r2SCAN+rVV10 run on clean Si(001)-2×1, band of the twist of SiH2 bonded to C and Ge (mixed with the rock of CH3 bonded to Si; one mode per cell) at the reacting site after the step SiH3CH3(g) → SiH2CH3* + H* (at the two atoms of one dimer (bare Si and bare Ge)), 2.4 nm² cell (remark: not checked against measurements; this method's intensities are noisy on Si and Ge, and weak ones by twofold or more; the product may have lower forms) finished: IIR per cell (E ⊥ surface) = 0.0 km/mol
rev-vdW-DF2 run on amorphous SiO2 with 4.1 OH per nm², band of the wag of CH2 bonded to C and N (mixed with the umbrella of CH3 bonded to C; 3 modes per cell) at the reacting site after the step O-H* + Hf(NEtMe)4 → O-Hf(NEtMe)3* + HNEtMe, 1.5 nm² cell (remark: not checked against measurements; one small patch, and a learned potential made the glass; the product may have lower forms) finished: IIR per cell (E ⊥ surface) = 10 km/mol
r2SCAN+rVV10 run on surface-hydroxylated α-Al2O3(0001) with bridge-bonded OH at an areal density of 15.3 nm⁻², band of the O-H stretch of hydrogen-bonded OH bonded to two Al (the highest in wavenumber of 4 such; one mode per cell) at the reacting site before the step O-H* + O-MoF5* → (O)2MoF4* + HF (earlier: MoF6 binds at O-H and loses F as HF), 1.4 nm² surface cell (remark: not checked against measurements) finished: IIR per cell (E ⊥ surface) = 77 km/mol
rev-vdW-DF2 run on hydroxylated (-111) surface of monoclinic HfO2 with 2.3 terminal OH/nm² and 2.3 bridging OH/nm², band of the skeletal bend at C bonded to two C and N (mixed with the skeletal bend at CH bonded to two C; the 2nd highest in wavenumber of 4 such; one mode per cell) at the reacting site after the step OH* + aniline → NHPh* + H2O, 1.3 nm² surface cell (remark: not checked against measurements; the product may have lower forms) finished: IIR per cell (E ⊥ surface) = 6.6 km/mol
r2SCAN+rVV10 run on otherwise H-covered Ge(001)-2×1, with its top layer of Si, band of the Si-H stretch of SiH2 bonded to two Ge (the higher in wavenumber of 2 such; one mode per cell) at the reacting site before the step Cl* + H* → HCl(g) (with both atoms from the first of two neighbouring top atoms that aren't dimerised (SiH-Cl and SiH-H); each site atom also has an outer H), 2.6 nm² surface cell (remark: not checked against measurements; this method's intensities are noisy on Si and Ge, and weak ones by twofold or more) finished: IIR per cell (E ⊥ surface) = 4.4 km/mol
rev-vdW-DF2 run on β-Si3N4(0001) surface terminated with 6.0 NH2 and 6.0 NH per nm², band of the symmetric N-H stretch of weakly hydrogen-bonded NH2 bonded to Si (3 modes per cell) at the reacting site before the step N-H* + Hf(OMe)4 → N-Hf(OMe)3* + MeOH, 1.5 nm² surface cell (remark: not checked against measurements) finished: IIR per cell (E ⊥ surface) = 0.2 km/mol
PBEsol run on fluorinated hexagonal La2O3(0001), with 15.0 F per nm², band of the La-F stretch of F bonded to three La (one mode per cell), 1.2 nm² surface cell (remark: not checked against measurements; one of several forms of this termination; less sure, as it couples to atoms that were held) finished: IIR per cell (E ⊥ surface) = 17 km/mol
r2SCAN+rVV10 run on hydroxylated m-ZrO2(-111) (4.5 μ-OH per nm²), band of the rock of CH3 bonded to Si (mixed with the antisymmetric Si-C stretch of CH3 bonded to Si; the 2nd highest in wavenumber of 3 such; 2 modes per cell) at the reacting site after the step O-H* + SiMe3(NMe2) → O-SiMe3* + HNMe2, 1.3 nm² surface cell (remark: not checked against measurements; the product may have lower forms) finished: IIR per cell (E ⊥ surface) = 0.0 km/mol